| formula | space group | functional | formation energy [eV per atom] | measured |
|---|---|---|---|---|
| Ca2SeI2 | P-3m1, No. 164 | r2SCAN+rVV10 | -2.03 | - |
| AuSi2P3 | Cc, No. 9 | r2SCAN meta-GGA | -0.18 | - |
| RbOH | Cmc21 | HSE06 hybrid DFT | -1.31 | RbOH (P21/m): formation enthalpy -101.3 kcal/mol, or -1.464 eV/atom (298 K) |
| Cs2VF6 | P-3m1 | r2SCAN+rVV10 | -3.29 | - |
| NiRhHg4 | P4/mmm | r2SCAN meta-GGA | 0.01 | - |
| molybdenum disulphide | C2/m, No. 12 | r2SCAN+rVV10 | -0.81 | MoS2 (P63/mmc): formation enthalpy -65.8 kcal/mol (298 K, crystalline, fluorine bomb calorimetry) |
| KB2F7 | P-421m, No. 113 | DFT (PBE) | -2.92 | - |
| Tl3Mg2F7 | I4/mmm | r2SCAN meta-GGA | -2.88 | - |
| NbS2Br2 | C2/m, No. 12 | HSE06+D3 | -0.96 | - |
| NaReO4 | P3121 | r2SCAN meta-GGA | -1.92 | NaReO4 (I41/a): formation enthalpy -249.4 kcal/mol, or -1.803 eV/atom (298 K) |
| KCaBi | Pnma, No. 62 | r2SCAN meta-GGA | -0.88 | - |
| NiThO3 | Pm-3m | r2SCAN+U | -2.63 | - |
| CaGe(BO3)2 | R-3, No. 148 | r2SCAN meta-GGA | -2.60 | - |
| KBaTl4 | P-6m2 | r2SCAN meta-GGA | -0.32 | - |
| TiRhP | F-43m, No. 216 | r2SCAN meta-GGA | -1.10 | - |
| Nb4Ru3 | R-3 | DFT (PBE) | -0.21 | - |
| Rb6Tl8O6Te | R-3, No. 148 | r2SCAN+rVV10 | -0.92 | - |
| LuZrAs | P4/nmm, No. 129 | DFT (PBE) | -0.92 | - |
| ErMgSn | I4/mmm | DFT (PBE) | -0.55 | - |
| Ba2AuBi2 | Ibam | r2SCAN meta-GGA | -0.88 | - |
| SrPb | Cmcm, No. 63 | DFT (PBE) | -0.55 | - |
| Y2Ti2O5Se2 | I4/mmm, No. 139 | HSE06 hybrid DFT | -3.01 | - |
| NaCu3Mn4O12 | Im-3, No. 204 | r2SCAN meta-GGA | -1.59 | - |
| LaNi2Ge2 | I4/mmm, No. 139 | DFT (PBEsol) | -0.73 | - |
| CoFeF6 | P42nm | r2SCAN+U | -2.34 | - |
| Re2FeB | Cmcm, No. 63 | r2SCAN meta-GGA | -0.14 | - |
| AgScSe2 | P63mc, No. 186 | r2SCAN+rVV10 | -1.26 | - |
| Co8FeS8 | Fm-3m | r2SCAN meta-GGA | -0.42 | - |
| Cs2CrCl5 | P4/mmm, No. 123 | r2SCAN+U | -1.89 | - |
| simmonsite (Na2LiAlF6) | - | DFT (PBE) | -3.15 | - |
| TmCuTeS | P21/c, No. 14 | r2SCAN meta-GGA | -1.30 | - |
| Hf6CuGa2 | P-62m | r2SCAN meta-GGA | -0.33 | - |